Computed values

- ZnCuPt2 [No. 123], palladium replacing copper, sublattice concentration 1/8: r2SCAN+D3(BJ)-ATM+SOC substitution energy 0.44 eV
- Pd3Ti2 [No. 12], silver replacing titanium, sublattice concentration 1/12: PET-OMat-S (machine-learned potential) substitution energy 0.94 eV
- NaSe2 [No. 122], strontium replacing sodium (site 1 of 2), sublattice concentration 1/16: r²SCAN substitution energy -1.58 eV
- Ta2Mo [P4/nmm], Mn substituting for Mo, 1 in 8: r²SCAN substitution energy 0.89 eV